Computed values

vdW-DF predicts that a Sb atom occupying a Sn lattice site (site 1 of 3) in CuSn3O4 [P4mm] (substituted fraction x = 1/12) has an electronic density of states near the Fermi level (within about 0.4 eV) of 0.123 states/eV per atom. r2SCAN predicts that an O atom occupying a C lattice site (next to 5 Ta) in ordered Ta0.75Nb0.25C [P-6m2] (substituted fraction x = 1/16) has an electronic density of states near the Fermi level (within about 0.4 eV) of 0.419 states/eV per atom. r2SCAN gives a Mg atom occupying a Ni lattice site (4-fold site) in trinickel tetrasulfide (Ni3S4) [I41/amd] (substituted fraction x = 1/12) an electronic density of states near the Fermi level (within about 0.4 eV) of 0.594 states/eV per atom. revTPSS predicts that TiWN [Cm] has an electronic density of states near the Fermi level (within about 0.4 eV) of 0.393 states/eV per atom. PBEsol gives N substituting for S (next to 3 Nb) in NbMoS4 [P-6m2] (under +3% of biaxial strain in the (0001) plane, 25% N) an electronic density of states near the Fermi level (within about 0.4 eV) of 0.144 states/eV per atom. PBEsol predicts that a neutral N vacancy (next to 1 Nb, 3 Ta and 1 V) in Ta3Nb2VN6 [P3] (36-site supercell) has an electronic density of states near the Fermi level (within about 0.4 eV) of 0.234 states/eV per atom, a spin polarization near the Fermi level of 6.74 %, a total spin moment m_s of the cell of 0.879 Bohr magnetons and a largest local magnetic moment (spin contribution) of 0.622 Bohr magnetons. PBEsol predicts that ordered Hf0.5Zr0.5Mo2 [F-43m] has an electronic density of states near the Fermi level (within about 0.4 eV) of 0.593 states/eV per atom. r2SCAN gives a neutral Ge vacancy in Si4GeSn3 [P2] (32-atom cell) an electronic density of states near the Fermi level (within about 0.4 eV) of 0.162 states/eV per atom. r2SCAN predicts that a neutral As vacancy (site 2 of 2) in titanium monoarsenide (TiAs) [P63/mmc] (32-site supercell) has an electronic density of states near the Fermi level (within about 0.4 eV) of 0.571 states/eV per atom. PBEsol gives ordered Sn0.6Si0.4 [R-3m] an electronic density of states near the Fermi level (within about 0.4 eV) of 0.082 states/eV per atom. RPBE gives Bi substituting for Ta in TaWCN [Pmm2] (25% Bi) an electronic density of states near the Fermi level (within about 0.4 eV) of 0.274 states/eV per atom. WC predicts that a S atom occupying a N lattice site (site 3 of 4) in HfTi6N7 [I4/mmm] (S doping level: 7.14%) has an electronic density of states near the Fermi level (within about 0.4 eV) of 0.385 states/eV per atom.